## bare Ru(0001), Mo atom (bonded to 4 N, and to Ru of the surface) of intact adsorbed Mo(NtBu)2(NMe2)2, coverage 0.63 per nm²
r2SCAN ΔSCF on r2SCAN+rVV10 geometries results
remark: not checked against measurements; partly dissociated, with a bond stretched by over 18%; less sure for a transition metal in a compound
core-level Mo 3d5/2 binding-energy shift (relative to Mo bonded to 4 N in gaseous Mo(NtBu)2(NMe2)2, after adding the adsorbate-free surface's work function): -1.32 eV
initial-state part of the Mo 3d5/2 shift (relative to Mo bonded to 4 N in gaseous Mo(NtBu)2(NMe2)2, after adding the adsorbate-free surface's work function): 1.49 eV
final-state (screening) part of the Mo 3d5/2 shift (relative to Mo bonded to 4 N in gaseous Mo(NtBu)2(NMe2)2, after adding the adsorbate-free surface's work function): -2.81 eV

## Ge(100)-(2×1), with one SH and one H on each dimer, and every SH on the same side of the row, Mo atom (in ClMoO2; bonded to 2 O and Cl, and to S of the surface) of the adsorbed product of the step S-H* + MoO2Cl2 → S-MoO2Cl* + HCl, coverage 0.78 per nm²
PBEsol ΔSCF on r2SCAN+rVV10 geometries results
remark: not checked against measurements; the product may have lower forms; less sure, as electrons probably drifted into a level that the hole pulls down; less sure for a transition metal in a compound
Mo 3d5/2 BE shift relative to gas-phase MoO2Cl2 (Mo bonded to 2 O and 2 Cl): -3.53 eV

## bare CoSi2(111), ending in a Si-Co-Si trilayer, Mo atom (bonded to 6 F) of intact adsorbed MoF6, coverage 0.91 per nm²
r2SCAN ΔSCF on r2SCAN+rVV10 geometries results
remark: not checked against measurements; partly dissociated, with a bond stretched by over 18%; at best metastable, as a reacted form is lower; about the mean of a spin-split line; less sure for a transition metal in a compound
XPS chemical shift of Mo 3d5/2 vs. Mo bonded to 6 F in MoF6(g) (adsorbate-free surface work function added): -9.13 eV
initial-state Mo 3d5/2 binding energy shift (vs. Mo bound to 6 F in gaseous MoF6, work function of the adsorbate-free surface added): -4.44 eV
final-state (FS) term of the Mo 3d5/2 CLS (ref. Mo bound to 6 F in MoF6 gas, adsorbate-free surface WF added): -4.69 eV

## aminated (001)-oriented monoclinic HfO2 with surface densities of 3.8 nm⁻² for bridging NH2 and 3.8 nm⁻² for bridging OH, Mo atom (in F5Mo; bonded to 5 F, and to O of the surface) of reacted MoF6 (split into F5Mo (on O) and F (on Hf)), θ = 0.95 nm⁻²
PBEsol ΔSCF on r2SCAN+rVV10 geometries results
remark: not checked against measurements; the surface is metastable, as it has a lower form; other products may be lower; less sure, as electrons probably drifted into a level that the hole pulls down; less sure for a transition metal in a compound
Mo 3d5/2 binding energy shift relative to Mo bonded to 6 F in gas-phase MoF6: -5.06 eV